First-principles data

compound; symmetry; case; functional; remark; result
Sr2LaFe2O7; I4/mmm; -; r2SCAN; the magnetic order is undecided; "highest magnetic moment on any atom 3.40 Bohr magnetons; volume magnetization μ_0M 0.00 T; abs((N_↑ − N_↓)/(N_↑ + N_↓)) at E_F 0.0 %"
MnGeP2; I-42d; -; HSE06; -; volume per atom 21.1 Å^3/atom
YCBr; C2/m; -; r2SCAN+rVV10; -; volume per atom 21.4 Å^3/atom
scandium vanadium fluoride ScVF₆; Imma; -; r2SCAN+U; -; volume per atom 18.8 Å^3/atom
manganese boride Mn₃B; I4/mcm; -; r2SCAN; -; magnetic moment 0.00 Bohr magnetons per atom
Li2YScO4; P2/c; -; r2SCAN; -; "ρ_calc 3.87 g cm⁻³; decomposition energy (negative if stable) 33 meV/atom; energy of cohesion 6.01 eV/atom"
RbTl3Br2Cl2; R-3m; gap: HSE06, wavelength: 589, thickness: 500; r2SCAN+rVV10 with independent particles and HSE06's gap, at 589 nm; -; "n at 589 nm (for ħω < direct E_g) 2.25; birefringence Δn at 589 nm for a photon energy below the direct gap 0.056"
iron cobalt silicide Fe₂CoSi; P4̄3m; transition: Curie; r2SCAN linear response; -; "linear-response mean-field estimate of the Curie point 1726 K; Curie-Weiss temperature from linear response 1604 K; width of the magnon spectrum calculated by linear response 931 meV; spin stiffness D from linear-response theory 594 meV Å²"
lithium iron telluride Li₂FeTe₂; Ibam; -; r2SCAN; -; "ρ_calc 4.69 g cm⁻³; decomposition energy (negative if stable) 57 meV/atom; energy of cohesion 3.19 eV/atom"
samarium iron molybdenum oxide Sm₂FeMoO₆; P2₁/c; -; r2SCAN+U; 4f levels left out; calculated min. direct gap 1.40 eV
Re5Os2B4; R-3m; -; r2SCAN; -; formation enthalpy -0.20 eV/atom
CuMn2F6; Cmmm; -; r2SCAN+U; -; formation enthalpy -2.49 eV/atom